DFT results

crystal & space group & case & functional & remark & result \\
\hline
In3PAs2 & P21 & Mg substituting for In (site 2 of 3), 1 in 12 & r²SCAN & - & lattice constant a 4.232 Å; lattice constant b 7.015 Å; lattice constant c 11.27 Å; mean distance from the doped site to its 4 nearest neighbours 2.570 Å; change in volume per atom -0.573 % \\
CuSn₂GaO₄(100) & No. 12 & 16.9 Å slab & r²SCAN & - & ionization potential 4.59 eV \\
Sc4Sb2AsTe & P2/m & - & r2SCAN+SOC & - & density of states within about 0.4 eV of the Fermi level 0.342 states/eV per atom \\
Co₄PdPt₃ & No. 8 & - & PBEsol+DMFT & - & largest lasting moment of a d shell in the paramagnet 1.419 μB; largest instantaneous moment of a d shell 1.835 μB; mass enhancement of the quasiparticles 2.966 \\
Mg2ScNi9 & R-3m & Li substituting for Mg, 1 in 6 & r²SCAN & - & density of states within about 0.4 eV of the Fermi level 0.870 states/eV per atom; spin polarisation near the Fermi level -43.07 %; net spin moment of the cell 9.918 μB; largest spin moment on one atom 0.468 μB \\
W₂S₂SeTe & No. 8 & 2D form, layer count 1 & HSE06+D3 & - & mean distance to the nearest neighbour 2.461 Å; height between the outermost atoms 3.539 Å; lattice constant a 3.264 Å; lattice constant b 5.616 Å \\
paramontroseite vanadium dioxide & - & Pb replacing vanadium, 12.5% Pb substitution & HSEsol & - & net spin moment of the cell 5 μB; largest spin moment on one atom 0.907 μB \\
Sr₄Ni₄Sb₃AsN₂ & No. 1 & - & HSE & - & density of states within about 0.4 eV of the Fermi level 0.415 states/eV per atom \\
In₂AlP₂As & No. 156 & Cd replacing In (site 1 of 4), 1 in every 16 substituted & optB88-vdW & doubtful & net spin moment of the cell 0.461 μB; largest spin moment on one atom 0.047 μB \\
Y₅PtAu₄(101) & No. 123 & 13.9 Å slab & r²SCAN & - & mean distance to the nearest neighbour 2.945 Å; distance between the film's outermost nuclei 13.05 Å; shortest distance between two atoms 2.764 Å \\
thallium tin trichloride & No. 2 & - & HSE & - & theoretical widest gap near the Fermi level 3.522 eV; theoretical gap between filled and empty levels 3.522 eV \\
CrPd₁₄Te & No. 123 & neutral Pd vacancy (site 5 of 5), supercell of 32 atoms & r²SCAN & - & density of states within about 0.4 eV of the Fermi level 1.104 states/eV per atom; spin polarisation near the Fermi level 21.92 %; net spin moment of the cell 5.266 μB; largest spin moment on one atom 3.509 μB \\